DFT results

With DFT-r2SCAN, we obtain for an O atom (neighbours Zn at 1.89 Å (which has 4 O), Zn at 1.89 Å (4 O), In at 2.03 Å (5 O); 2.69 Å from the defect) at an O vacancy holding one H (charge +1; as H on metal; the missing O was bonded to 1 In and 3 Zn; nearest metals Zn at 1.6 Å, Zn at 2.3 Å, In at 2.3 Å, Zn at 2.9 Å and Zn at 3.6 Å) in amorphous In-Zn-O with In:Zn = 1:2 (remark: such values missed their lab check; a learned potential made the glass; includes a lasting rearrangement of the glass) a ¹⁷O C_Q of 5.40 MHz and an asymmetry parameter of the nuclear quadrupole interaction of 0.24.